Computed values

r2SCAN gives Zr4Nb4SnGe3 (Amm2) a mean distance from Ge to its 9 nearest neighbours of 2.825 Å.
r2SCAN predicts that Zr2SiGe (Pmn21) has a mean distance from Ge to its 9 nearest neighbours of 2.759 Å.